Calculated properties

According to B3LYP-D4/C-PCM with no outer waters, the aqueous [Ta(O2)(OH)5]²⁻ ion (distorted pentagonal bipyramidal, singlet, ligand bound by 2 O; ligand, in any protonation state: peroxide) has a d_min(Ta–O_ligand) of 2.025 Å, a longest bond length from Ta to the ligand's O of 2.032 Å, a shortest Ta–OH bond length of 2.040 Å and a largest Ta–O(hydroxido) bond distance of 2.064 Å.